Calculated properties

1. interstitial-type N defect near the boundary of a SiO₂ layer on Si₃N₄, 1.7 Å into the amorphous SiO2 from interface 1, bonded to 3 Si at charge +1, bonded to 2 Si at charge -3: TASK (remark: one site in one model; shallow levels aren't counted; includes a wider rearrangement of the stack; the defect moves or rebonds away from this site; its depth differs with its charge) most stable defect charge state with the Fermi energy at the amorphous Si₃N₄ valence-band edge 0.00 e, equilibrium defect charge in the n-type limit, EF = EC of amorphous Si₃N₄ -3 e